Computed values

[r²SCAN+rVV10] hydroxylated α-Al2O3 (0001) with a bridging OH density of 15.3 nm⁻², reaction O-H* + SiH3Cl → O-SiH3* + HCl (first ligand exchange), 1.37 nm² supercell (remark: this method missed its lab check on barriers): activation barrier (from the adsorbed state) = 0.70 eV, transition-state energy (relative to the separated reactants) = 0.25 eV, overall barrier (largest rise from any state to a later one, desorption included) = 0.73 eV
[DFT-r2SCAN] a-In-Zn-O (cation ratio In:Zn = 2:1), O atom (bonded to 4 In; 3.07 Å from the defect) at interstitial H (charge -1; as a hydroxyl; nearest metals Zn at 2.4 Å, Zn at 2.5 Å, In at 2.7 Å, In at 2.8 Å and In at 3.0 Å) (remark: not checked against measurements; a learned potential made the glass; metals trap two of the electrons, and in HSE06 such forms are almost never as stable as charge +1; includes a lasting rearrangement of the glass; without the cell's charged background, about 0.2 eV higher per unit of positive charge; with the core hole its sign may differ): initial-state O 1s binding-energy shift (relative to its element's mean in the defect-free film) = 0.10 eV, initial-state O 1s binding-energy shift (relative to the same atom without the defect) = -0.59 eV
[PBE0-D3(BJ)//ωB97X-D3(BJ)] gas-phase ligand exchange MoH2(EtCp)2 + AlH3 → MoH3(EtCp) + AlH2(EtCp) (remark: not checked against measurements; the saddle lies below the separated products): activation enthalpy at 298 K (from separated reactants, triplet path) = 81.1 kJ/mol
[DFT-r2SCAN] MgZnO2:Zr (Pmc2₁, No. 26) with Zr substituting for 3.12% of the Mg (6.6×10²⁰ cm⁻³), non-SOC calculation, ordered alloy host at its undoped r2SCAN lattice constants, periodic neutral impurity array (remark: not checked against measurements): theoretical band gap of the undoped host = 2.659 eV